With HSE06, we obtain for a (100)-oriented tetragonal LiCaAs surface in P4/nmm, No. 129 (10.5 Å film) a calculated smallest direct gap of 1.361 eV.

With HSE06, we obtain for rhombohedral HfTiNi₂Si₂ in R3m, No. 160 a calculated smallest direct gap of 1.504 eV and a hole mass (harmonic mean over directions) of 0.671 m_e.

Calculations on a sheet of monoclinic InSiTe₃ in C2/m, No. 12 (1 layer) with HISS yield a calculated smallest direct gap of 1.721 eV.

With r2SCAN+SOC, we obtain for Fr2Pd3Te4 in Fmmm a calculated smallest direct gap of 1.087 eV.

Calculations on a (010)-oriented monoclinic Mg₃S₂Se surface in Cc, No. 9 (6.1 Å film) with LAK yield a calculated smallest direct gap of 3.370 eV.

With HLE17, we obtain for CaSnF6 in Fm-3m a calculated smallest direct gap of 6.666 eV.

With HSE06, we obtain for a (100)-oriented tetragonal LiMgBN₂ surface in I4̄m2, No. 119 (15.1 Å film) a calculated smallest direct gap of 3.673 eV.

With evGW0@r2SCAN, we obtain for the (111) surface of Ca2RuH6 in Fm-3m (4.1 Å film) (remark: doubtful) a calculated smallest direct gap of 4.676 eV.

Calculations on a (101̄1)-oriented trigonal BaZn₂Bi₂ surface in P3̄m1, No. 164 (10.8 Å film) with HSE06 yield a calculated smallest direct gap of 0.781 eV.

With HSE06, we obtain for a (100)-oriented tetragonal InGa₄Sb₅ surface in I4̄, No. 82 (19.6 Å film) a calculated smallest direct gap of 1.201 eV.

Calculations on the (010) surface of AgCuSnTe3 in P21/m (6.4 Å film) with HSE06 yield a calculated smallest direct gap of 0.454 eV.

With HSE06, we obtain for a (010)-oriented orthorhombic Pt₅NiGe₄ surface in Amm2, No. 38 (3.5 Å film) a calculated smallest direct gap of 0.352 eV.

With HSE06, we obtain for Mg2CdZn2Se5 in R3m a calculated smallest direct gap of 2.152 eV.

With TASK, we obtain for Cs2TlSb in Imm2 a calculated smallest direct gap of 1.381 eV.

With HSE06, we obtain for the (010) surface of Ba2AlSiP in P21/m (4.3 Å film) a calculated smallest direct gap of 0.747 eV.

With HSE06, we obtain for a (101)-oriented tetragonal Ba₃Y₂O₆ surface in I4/mmm, No. 139 (8.5 Å film) a calculated smallest direct gap of 3.902 eV.